compound; space group; case; theory; remark; result; measured
VS2; P-3m1; -; PBE+D3(BJ); -; volume 16 Å³ per atom; -
antifluorite Li2S; Fm-3m; neutral Li vacancy, 48-atom cell, S-rich; PBEsol; -; formation energy 1.3 eV; -
Ga2S3(11-20); R-3; 12.4 Å film; r2SCAN+rVV10; doubtful: the cells may differ in a second way, such as a distortion that only some of them made, so their differences needn't come from the stated change; ionization energy 6.6 eV; -
AsCsH2O4; P2_1/m; -; MACE-MPA-0+D3(BJ) (machine-learned potential); -; formation energy -1.6 eV per atom; -
O2Si(100); I4_1/amd; 3.5 Å film; PBEsol; -; ionization energy 8.1 eV; O2Si (amorphous): ionisation energy = 9.4 eV
CuNi(11-20); P-6m2; 8.6 Å film; PET-OMat-S (machine-learned potential); -; surface energy 2.1 J/m²; -
InNi4Sb(11-20); P-6m2; 4.3 Å film; PET-OMat-S (machine-learned potential); -; surface energy 0.9 J/m²; -
Ti4Fe3Co; Im-3m; -; r2SCAN; doubtful: it includes the strain energy of another functional's geometry; energy of mixing from TiFe and TiCo in the Pm-3m structure 4.579 meV/atom; -
Mo2SSeTe6W2; Cm; -; rev-vdW-DF2; -; volume 24 Å³ per atom; -
MoTe4W; Pmn2_1; -; PBE+D3(BJ); -; formation energy -0.2 eV per atom; -
alpha-F2Pb(001); Pnma; 15.7 Å film; r2SCAN; -; electron affinity 1.9 eV; -
Al2As3Ga; -; (100)-oriented film, about 10 Å thick ({110} on the underlying cubic axes); PBE; -; electron affinity 4.4 eV; -
L11 CuPt; -; -; MACE-MPA-0 (machine-learned potential); -; formation energy -0.2 eV per atom; -
FeB-type TiSi; Pnma; neutral Si vacancy, 32-atom cell, Si-rich; PBE; -; formation energy 2.7 eV; -
CdNa(010); Pmmn; 13.1 Å film; PBE+D2; doubtful; density of states within about 0.2 eV of the Fermi level 0.291 states/eV per atom; -
Bi2GeSe2Te2; R-3m; -; PET-OMat-S (machine-learned potential); -; bulk modulus 49 GPa; -
Hf3WO8; P1; -; PBE; -; volume 11 Å³ per atom; -
C2SiZr(11-20); P6_3mc; 6.6 Å film; optB88-vdW; -; ionization energy 3.4 eV; -
RuCoSi2; P4/mmm; (110) surface, 4.1 Å film; RPBE; -; density of states within about 0.2 eV of the Fermi level 0.733 states/eV per atom; -
alpha-Si2W; -; neutral silicon vacancy (VSi), under -0.5% of biaxial strain in the (001) plane, 27-atom cell; PBEsol; -; "mean outward shift of the defect site's first shell of neighbours -0.017 Å; largest shift of a host atom 0.133 Å"; -
body-centered cubic W(111); -; 7.3 Å film; PBE; -; work function 4.2 eV; work function = 4.39 eV (single crystal, (111) face, Smith data set)
MgO2Zn(110); P4/mmm; 6.4 Å film; rigid-ion Morse (force field); -; surface energy 1.1 J/m²; -
Br3IMg2; P3m1; gold replacing magnesium (AuMg) (next to 6 Br), 1 in 8; PBE+D3(BJ); doubtful: the moment doesn't fit the electron count, so bands are partly filled on this k-mesh; "net spin moment of the cell 0.786 μB; largest spin moment on one atom 0.311 μB"; -
Cd2HgMg2Se2Te3; C2; -; vdW-DF-cx; doubtful: it includes the strain energy of another functional's geometry; formation energy -0.6 eV per atom; -